Computed values

* Cs2GeSe4 (C2/m, monoclinic): r2SCAN meta-GGA calculated maximum gap around the Fermi energy 2.085 eV, calculated electronic gap between occupied and empty levels 2.085 eV
* ZnTe (F-43m), Pt substituting for Zn, 1 in 16: HSE06 hybrid DFT calculated maximum gap around the Fermi energy 1.434 eV, calculated electronic gap between occupied and empty levels 0.000 eV; vs lab value: undoped ZnTe (F-43m): band gap = 2.28 eV (298 K)
* MoOCl3 (P21/c, monoclinic): HSE06 hybrid DFT calculated maximum gap around the Fermi energy 2.588 eV, calculated electronic gap between occupied and empty levels 2.588 eV, largest local magnetic moment (spin contribution) 0.469 μ_B
* Sb4S3Te3 (P1), Pb substituting for Sb (next to 2 S), 1 in 12: HSE06 hybrid DFT calculated maximum gap around the Fermi energy 0.917 eV, calculated electronic gap between occupied and empty levels 0.000 eV